First-principles data

| Compound | Case | Method | Remark | Lowest-formation-energy charge state with the Fermi level at the valence band edge of 4H-SiC [e] | q(EF = EC), 4H-SiC [e] |
|---|---|---|---|---|---|
| C dangling bond (backed by three Si, a C adatom on the hollow site) near the interface of SiO2 on the polar faces of 4H-SiC (model 4) | 0.4 Å into the amorphous SiO2 from interface 1, the Si face, (0001), of 4H-SiC against SiO2 | HISS | one site in one model; shallow levels aren't counted | 1 | -1 |